First-principles data

1. Mg on the Si site at the (110) twin boundary in MnP-type NiSi, one solute atom per 0.68 nm²: RPBE (remark: not checked against measurements) min E_seg vs. substitutional solute in bulk NiSi (E_seg < 0: segregation favored) -0.38 eV